Computed values

r2SCAN meta-GGA run on Co-doped Σ9 (221)[1-10] symmetric tilt grain boundary of fcc Ir, most stable site, one solute atom per 0.89 nm² finished: shortest Co–Ir interatomic distance involving the solute = 2.64 angstrom, Co solute charge from Bader analysis = 0.65 e, μ_Hirshfeld(Co solute) = 2.04 Bohr magnetons, Voronoi volume of the Co solute = 14.0 Å3